Task: estimate the DFT (r2SCAN) result for orthorhombic C2 N1 Re1 Ta1 W1 (Pmm2) (NM calculation).
Answer: formation enthalpy -0.44 eV per atom

Task: estimate the r2SCAN+rVV10 result for tetragonal Al3 As2 Li1 Se2 (P-4m2).
Answer: formation enthalpy -0.91 eV per atom

Q: What does DFT (r2SCAN) give for tetragonal Ba1 Bi2 Ga6 Ir4 Rh4 (P4/mmm)?
A: The formation enthalpy is -0.54 eV per atom.

Task: estimate the DFT (r2SCAN) result for HoAl3 (R-3m).
Answer: formation enthalpy -0.46 eV per atom

Q: What does r2SCAN+rVV10 give for ThTe4 (P4/nbm)?
A: The formation enthalpy is -0.85 eV per atom.

Q: What does DFT (r2SCAN) give for monoclinic Ba3 Bi1 K1 Te2 (Cc)?
A: The formation enthalpy is -1.58 eV per atom.

Q: What does r2SCAN+rVV10 give for rhombohedral In3 Te2 (R-3m)?
A: The formation enthalpy is -0.31 eV per atom.

Q: What does r2SCAN+rVV10 give for KSr5Ca5GdZn6Bi12 (Cm)?
A: The formation enthalpy is -0.81 eV per atom.